We ran PET-OMat-S (machine-learned potential) on PtPdSi2 in Cc and found that its bulk modulus is 159 GPa.
When NbSiC2 in R3m is calculated with rVV10 (remark: doubtful: it includes the strain energy of another functional's geometry), the formation energy is 0.12 eV/atom.
We ran DFT-r2SCAN on CrCoRbF6 in C2/m and found that its magnetic moment is 0.33 μB/atom.
When CaK2C2O6 in R-3m (ε_[1-100] = +1.5%, uniaxial) is calculated with HSE06@PBE, the calculated smallest direct gap is 6.421 eV.